crystal, space group, method, Hill shear modulus [GPa], aggregate Young's modulus Y (VRH) [GPa], c11 [GPa], c12 [GPa], c13 [GPa], c33 [GPa]
W5RuPt4, P4/mmm, PET-OMAD-S (machine-learned potential), 146.6, 379.1, 573.5, 128.1, 215.5, 483.0